Calculated properties

r²SCAN gives Na1 O1 (P6_3/mmc) (at p = 3 GPa) an ε(0) of 6.
HSE predicts that Au2 Ca1 Sn2 (I4/mmm) has a theoretical energy band gap of 0.0 eV.
GGA-PBEsol predicts that Al1 Ni1 Rh1 Ti1 (F-43m) has a minimum optical phonon frequency ω_min at the Γ point (imaginary modes negative) of 133.4 cm^-1.
PET-OMAD-S (machine-learned potential) gives ordered Si0.5Ge0.375Sn0.125 (Cm) (-1% (001) biaxial strain) an elastic strain energy of 1.819 meV per atom and a ⟨σ∥⟩ (tension positive) of -1.230 GPa.
LDA gives Cu1 In1 Pd1 Y1 (F-43m) a mean atomic volume of 18 Å³ per atom.
r²SCAN gives α-Ti (uniaxial [1-100] strain of -2.4%, laterally clamped) an electron-phonon coupling constant λ of 0.579 and an electronic MFP λe (T = 300 K) of 2.897 nm. As measured, unstrained Ti (hcp, P63/mmc) has an electron–phonon coupling constant of 0.38.
PBE0 predicts that KNaAg2C4N4 (P2/m) (at 2 GPa) has a theoretical lowest direct bandgap of 5.030 eV.
HSE predicts that Ga1 Hf1 In2 (I-4m2) has a density of states within about 0.2 eV of the Fermi energy of 0.264 states/eV per atom, an average Fermi velocity of 8.644 10⁵ m/s, a G_Hill of 50.16 GPa, an E_Hill of 127.0 GPa, a C11 of 139.8 GPa and a C12 of 90.47 GPa.
GGA-PBEsol predicts that Ga5P2As2Sb (R3m) (-0.5% biaxial strain in the (10-10) plane) has a mean atomic volume of 23 Å³ per atom.
r²SCAN predicts that Rb1 Se1 Te1 Y1 (R3m) has a me* of 0.53 m0.
MACE-MPA-0 (machine-learned potential) gives Hf2IrAl3 (R-3m) a B0 of 149 GPa.
LAK gives Ta2Al (P63/mmc) a theoretical energy band gap of 0.0 eV. Experiment gives Ta2Al (P42/mnm) a band gap of 0 eV (metallic, no gap).
GGA-PBEsol gives Nb2 Rh3 Ta1 (P4/mmm) (remark: without LO-TO splitting) an ω_max(Γ) of 219 cm^-1.
HSE12s predicts that HfTiCSi (Pmn21) has a theoretical energy band gap of 0.0 eV.
r²SCAN gives Ge1 Se1 Th1 (I4/mmm) a mean atomic volume of 24 Å³ per atom.
HSE gives ordered Ta0.5Nb0.5Mo2 (P-3m1) a B0 of 257 GPa.
r²SCAN+D3(BJ) gives ordered W0.5Mo0.5S2 (P-6m2) (-1% [11-20] uniaxial strain) a minimum optical phonon frequency ω_min at the Γ point (imaginary modes negative) of 29.32 cm^-1.
PET-MAD-S 1.6 (machine-learned potential) gives LaMg6Al2 (P4/mmm) a mean atomic volume of 23 Å³ per atom.
SevenNet-l3i5 (machine-learned potential) gives Hg1 S3 Se1 Zn3 (Pm) a G_Hill of 21.43 GPa, an E_Hill of 57.29 GPa, a highest Γ-point phonon frequency of the simulation cell of 282.1 cm^-1, a Poisson's ratio (Voigt–Reuss–Hill average) of 0.337, a vL (polycrystal) of 4.075 km/s and a transverse elastic wave velocity in the polycrystal of 2.022 km/s.
GGA-PBEsol gives As2 La1 Ni1 Ti1 (I-4m2) a density of states within about 0.2 eV of the Fermi energy of 0.957 states/eV per atom, a G_Hill of 40.85 GPa, an E_Hill of 107.8 GPa, a C11 of 158.9 GPa, a C12 of 74.98 GPa and a C13 of 79.19 GPa.
RPA@r²SCAN predicts that Al1 Ga1 In1 Sc1 (Pmmm) has an E_form of -0.4 eV per atom.
rev-vdW-DF2 predicts that As1 Sc2 Se1 (P6_3/mmc) (using the Sc2AsTe cell parameters) has a density of states within about 0.2 eV of the Fermi energy of 0.582 states/eV per atom.
GGA-PBEsol predicts that Al1 As5 Ga1 In2 Sb1 (Cm) (+4.5% [001] uniaxial strain) has a mean atomic volume of 27 Å³ per atom.
PET-OMAD-S (machine-learned potential) gives Sr3VPO8 (R3m) (at 5 GPa) (remark: without LO-TO splitting) an ω_max(Γ) of 1018 cm^-1.